[diffusion Monte Carlo on cohesion (with LDA's fixed nodes)] Zr2N2S in P-3m1: cohesive energy by diffusion Monte Carlo = 6.97 eV per atom
[r2SCAN] Ba11Sb4Se5 in C2/m: volume = 42.2 Å³ per atom
[at 1064 nm, r2SCAN carried to HSE06's gap by Miller's rule] KBe2(BO3)F2 in R32, no. 155, wavelength: 1064: largest phase-matched effective d at 1064 nm = 0.41 pm/V, phase-matched d²/n³ at 1064 nm = 0.055 pm²/V², powder's d at 1064 nm = 0.31 pm/V, largest d for like polarisations at 1064 nm = 0.45 pm/V
[r2SCAN] Zr3As2 in Pnma, no. 62: volume = 20.2 Å³ per atom